## aluminum-doped 4H-SiC with a doping concentration of 10^18.9 cm⁻³, annealed at 1200 °C after growth at 2200 °C, an anion share of 0.5 and a hydrogen pressure of 10^−1 bar
r2SCAN results
remark: hydrogen from H2 or its compound with the anion, whichever gives it the lower chemical potential
decimal logarithm of the hole number density per cubic centimetre: 18.16
base-10 logarithm of the equilibrium solubility in cm⁻³: 20.58
dopant supersaturation: -1.44 eV

## MgCo2Ge2 [I4/mmm]
r2SCAN meta-GGA results
atomic volume: 15 Å3/atom